First-principles data

Calculations on a molybdenum-on-titanium substitution (Mo_Ti) in anatase TiO₂ (in the growth that favours it most) with r2SCAN with HSE06 band edges (remark: further charges may be stable) yield an E_form at the VBM (q = +2) of -5.27 eV, an E_form at the VBM (q = +1) of -2.38 eV and an E_form at the VBM (q = 0) of 1.03 eV.
With HSE06, we obtain for the (211) Mg₃BN₃ surface (P4/mmm) (top layer half a layer of Mg, then Mg and N, from the bulk band edges) an ionization potential of 3.69 eV.
With r2SCAN with HSE06 band edges, we obtain for an oxygen-on-nitrogen substitution (O_N) in GaAl₃N₄ (P4̄3m) (remark: further charges may be stable) a number of unpaired electrons (q = +1) of 0.00 and a number of unpaired electrons (q = 0) of 1.
Calculations on a silicon vacancy (V_Si) in Ag₂ZnSiS₄ (Pmn2₁) (in the growth that favours it most) with r2SCAN with HSE06 band edges yield an E_form at the VBM (q = +2) of 1.06 eV, an E_form at the VBM (q = +1) of 1.53 eV, an E_form at the VBM (q = -1) of 3.74 eV, an E_form at the VBM (q = -2) of 5.18 eV, an E_form at the VBM (q = -3) of 7.58 eV and an E_form at the VBM (q = -4) of 9.97 eV.
With r2SCAN+U, we obtain for a neutral Sr vacancy in Sr2CoWO6 (P-1) (Sr-rich) a change in total magnetization of 2 μ_B.
Calculations on an yttrium-on-zirconium substitution neighboring a chlorine-on-oxygen substitution (Y_Zr–Cl_O) in monoclinic ZrO₂ with PBE0 (remark: the host may rearrange around Cl_O–Y_Zr(+2)) yield an ε(4+/2+) − Ev of 0.72 eV and an ε(2+/0) − Ev of 1.11 eV.
Calculations on interstitial H in YAlF6 (Fm-3m) with HSE06 yield an ε(+/-) − Ev of 6.43 eV and an Ec − ε(+/-) of 3.14 eV.
Calculations on the (101̄0) YRhSn surface (P6̄2m) (top layer Y, then Rh) with r2SCAN yield a surface energy per unit area of 1.40 J m⁻².
Calculations on a dilute Sc solute in SrPdIn₂ (Cmcm) with r2SCAN (remark: it replaces Sr; with a chemical potential of -1.25 eV for the replaced atom) yield an impurity solution energy relative to its pure element of -0.50 eV.
Calculations on a neutral Zr vacancy in SrZrO3 (Pnma) (Zr-rich) with r2SCAN yield a change in total magnetization of 0.0 μ_B.
Calculations on the (0001) LuIr₃B₂ surface (P6/mmm) (top layer half a layer of Ir, then LuB₂) with r2SCAN yield a surface energy per unit area of 2.34 J m⁻².
With HSE06, we obtain for the (010) Sn₇GeO₁₆ surface (Immm) (top layer 4 O, then Sn₇GeO₈, from the bulk band edges) an ionization potential of 8.97 eV.
Calculations on the (112̄) surface plane of CaScO(AsO₄) (C2/c) (top layer O, then O and O) with r2SCAN yield an outward relaxation of surface O atoms relative to the slab center of -0.50 Å.
With r2SCAN, we obtain for the (110) surface of Ce3Ga4Cl (I4/mcm) (ending in half a plane of Ce2Cl2 over Ce) a surface energy per unit area of 1.17 J m⁻².
Calculations on the (010) orthorhombic Ni₃Sb surface (top layer half a layer of NiSb, then 2 Ni) with r2SCAN yield a vacuum work function of 4.68 eV.
Calculations on the (011̄2) CuSbS₃ surface (R3̄) (top layer S, then Sb, from the bulk band edges) with r2SCAN+rVV10 yield an electron affinity of 5.09 eV.
Calculations on gadolinium aluminum garnet (Gd₃Al₅O₁₂) with r2SCAN yield a calculated VBM–CBM gap of 4.81 eV. In experiments on it, the optical gap is 5.87 eV (garnet, UV/vis absorption).
With HSE06, we obtain for Sr on K's site in KNaTe (Pnma) (remark: further charges may be stable) an ε(+/0) − Ev of 2.84 eV and an Ec − ε(+/0) of 0.06 eV.
With r2SCAN, we obtain for a hafnium vacancy neighboring a fluorine-on-oxygen substitution (V_Hf–F_O) in HfZrO₄ (Pc) (an ordered alloy) (remark: F_O–v_Hf can rearrange into a lower defect) a lowest energy found at a separation of 3.55 Å relative to the nearest-neighbor pair (charge state -3) of 0.91 eV, a lowest energy found at a separation of 3.74 Å relative to the nearest-neighbor pair (charge state -3) of 0.93 eV, a lowest energy found at a separation of 4.45 Å relative to the nearest-neighbor pair (charge state -3) of 0.83 eV, a lowest energy found at a separation of 4.74 Å relative to the nearest-neighbor pair (charge state -3) of 0.91 eV, a lowest energy found at a separation of 4.77 Å relative to the nearest-neighbor pair (charge state -3) of 0.98 eV and a lowest energy found at a separation of 4.81 Å relative to the nearest-neighbor pair (charge state -3) of 0.73 eV.
With r2SCAN with HSE06 band edges, we obtain for Pb₂(BO₃)Br (P321) a p-type Fermi-level pinning energy relative to the valence band maximum of 0.68 eV.
Calculations on a neutral sulfur vacancy (V_S) in Nd₃CoAlS₇ (P6₃) (site 6c at 0.1 0.57 0.28, S-rich) with r2SCAN yield an unrelaxed defect formation energy of 3.63 eV and a change in the non-4f part of the net moment of 0.0 μ_B.
With HSE06, we obtain for the (310) surface of K3O(NO2) (I4cm) (ending in O over K, O and 2 N, from the bulk band edges) an ionization potential of 2.99 eV.
With r2SCAN+rVV10 with HSE06 band edges, we obtain for a barium-on-rubidium substitution (Ba_Rb) in Rb₂PtCl₆ (Fm3̄m) (remark: further charges may be stable) an ε(+/0) − Ev of 2.12 eV and an Ec − ε(+/0) of 1.04 eV.
With r2SCAN with HSE06 band edges, we obtain for an arsenic-on-selenium substitution (As_Se) in AgScSe₂ (P3̄m1) a number of unpaired electrons (q = 0) of 1 and a number of unpaired electrons (q = -1) of 0.00.